Calculations on the point defect Sb(Si) (next to 4 Si) in ordered Si0.5Ge0.5 (space group P-3m1) (1 out of 16) with DFT-r2SCAN yield a lattice parameter a of 3.942 angstrom, a cell length c of 12.94 angstrom, a ⟨d_NN⟩ (dopant site, 4-fold coordination) of 2.592 angstrom and a change in average atomic volume of 1.980 %.
With PET-OMAD-S (machine-learned potential), we obtain for ordered Ta0.5Nb0.5N(10-10) surface (space group P-3m1) (t_film = 10.0 Å) a surface energy σ of 2.0 J/m².
With PBE+D3, we obtain for ordered SnS1.5Se0.5 (space group Pm) a computed band gap of 1.0 eV.
With r2SCAN+D3(BJ), we obtain for an atomically thin sheet of zirconium molybdate (ZrMo2O8) (space group P-3m1) (2-layer slab) a mean nearest-neighbour (NN) spacing of 1.783 angstrom, a height difference Δz between the highest and lowest atoms of 12.95 angstrom and an average interlayer spacing of 6.021 angstrom.
With DFT (LDA), we obtain for ScInO3 (space group P63/mmc) a computed band gap of 2.1 eV.
Calculations on the (100) surface of HfSnS4 (space group P21) (6.2 Å film) with DFT-PBEsol yield an E_vac − E_VBM of 6.6 eV.
With DFT-r2SCAN, we obtain for the point defect O(C) in Nb2CSn MAX phase (space group P63/mmc) (12.5% O substitution) a lattice parameter a of 3.278 angstrom, a cell length c of 13.67 angstrom, a ⟨d_NN⟩ (dopant site, 6-fold coordination) of 2.224 angstrom and a change in average atomic volume of -0.035 %.
With PW91, we obtain for Al3P2As(010) surface (space group Imm2) (t_film = 11.7 Å) a conduction band minimum below the vacuum level of 4.5 eV.
Calculations on SnBaS2(010) surface (space group P21/c) (t_film = 11.9 Å) with DFT (LDA) yield an E_vac − E_VBM of 3.9 eV.
With PBE+D3(BJ), we obtain for Hf2TiSnS8 (space group Cm) a cell volume per atom of 21 A^3/atom.
With PET-OMat-S (machine-learned potential), we obtain for Cr3AlCd2S8 (space group R-3m) an aggregate shear-wave velocity V_S of 2.594 km/s and a Debye characteristic temperature from elastic data of 321.6 K.
With DFT-PBE, we obtain for a thin (111)-oriented layer of Al2Pd (≈14-Å-thick layer) (remark: doubtful) a density of states within about 0.2 eV of the Fermi energy of 0.410 states/eV per atom.
With MACE-MPA-0 (machine-learned potential), we obtain for a neutral Se-on-Sb antisite (site 2 of 3) in BiSb3SeTe5 (space group Cm) (30-atom cell, from the pure elements) (remark: doubtful: it includes the strain energy of another functional's geometry) a formation enthalpy of 1.0 eV.
With SCAN, we obtain for Sn substituting for Sb in AgSbO3 (space group Fd-3m) (1 in 8) (remark: doubtful: it includes the strain energy of another functional's geometry) an energy of substitution of 0.8 eV.
With PBE+D3, we obtain for the point defect Zn(Ga) in 2H beta-gallium(II) selenide (-0.8% (0001) epitaxial strain, dopant fraction 1/16) (remark: doubtful: it includes the strain energy of another functional's geometry) an energy of substitution of 0.6 eV.
With PET-OMat-S (machine-learned potential), we obtain for Hg2PBr (space group R3m) a cell volume per atom of 32 A^3/atom.
Calculations on Sn substituting for Ge in A15 Mo3Ge (space group Pm-3n) (1 in 8) with DFT (LDA) yield a density of states within about 0.4 eV of the Fermi energy of 0.522 states/eV per atom.
With HSE06@PBE, we obtain for ordered Ge0.5Si0.5O2(010) surface (space group P21/c) (t_film = 4.3 Å) an E_vac − E_VBM of 10.0 eV.
Calculations on a neutral Ti vacancy (site 2 of 4) in Ti7NbN8 (space group C2/m) (32-atom cell, from the pure elements) with DFT-PBEsol yield a formation enthalpy of 3.7 eV.
With DFT (LDA), we obtain for ZnAsS(010) surface (space group Pnma) (t_film = 7.4 Å) (remark: doubtful: it includes the strain energy of another functional's geometry) a surface energy σ of 0.6 J/m².
Calculations on H4MnO2BrCl (space group Cm) with DFT-PBE yield a D_calc of 2.506 g/cc, a mean nearest-neighbour (NN) spacing of 1.410 angstrom, a lattice parameter a of 8.298 angstrom, a unit cell dimension b of 8.874 angstrom, a cell length c of 3.844 angstrom and a conventional unit cell angle β of 104.9 degrees.
Calculations on a (001) slab of nickel (Ni) (t_film = 6.9 Å) with DFT-PBEsol yield a density of states within about 0.2 eV of the Fermi energy of 1.808 states/eV per atom, a spin polarization near the Fermi level of -81.76 % and a largest on-site spin moment of 0.708 μ_B.
Calculations on Pb5S4Se (space group C2/m) with DFT-PBE (remark: doubtful) yield a directionally averaged hole effective mass (harmonic mean) of 0.145 m₀.
Calculations on the neutral point defect V(Ti) in IrTiO4 (space group P-421m) (24-atom simulation cell, with respect to the elemental phases) with vdW-DF-cx (remark: doubtful: it includes the strain energy of another functional's geometry) yield a formation enthalpy of 10.2 eV.
Calculations on the point defect Co(Mn) in OsMnTi2 (space group Fm-3m) (1 out of 8) with DFT-PBE yield a density of states within about 0.4 eV of the Fermi energy of 0.623 states/eV per atom, a spin polarization near the Fermi level of -30.37 % and a largest on-site spin moment of 0.651 μ_B.
Calculations on InAlO3 (space group R3c) with DFT-PBE (remark: doubtful: it includes the strain energy of another functional's geometry) yield a formation enthalpy of -2.2 eV/atom.
With DFT-PBEsol, we obtain for the (11-20) surface of CoCu (space group R-3m) (8.6 Å film) a mean nearest-neighbour (NN) spacing of 2.389 angstrom, a slab thickness between the outermost nuclei of 7.414 angstrom and a closest atom–atom distance of 2.295 angstrom.
Calculations on AlRh3 (space group P63/mmc) with DFT-PBEsol yield a cell volume per atom of 14 A^3/atom.
With DFT-PBEsol, we obtain for thallium indium disulfide-II(11-20) surface (space group R-3m) (t_film = 3.8 Å) a surface energy σ of 0.2 J/m².
With DFT-PBEsol, we obtain for TiSiC2 (space group P3m1) a lattice parameter a of 3.246 angstrom and a cell length c of 5.053 angstrom.
With DFT-PBEsol, we obtain for NiRuGe2 (space group Pmn21) a softest optical mode frequency at q = 0 (negative if unstable) of 96.04 cm^-1.
Calculations on Zn3MgS3Se (space group Cm) with PBE+D3 (remark: doubtful: it includes the strain energy of another functional's geometry) yield a formation enthalpy of -0.9 eV/atom.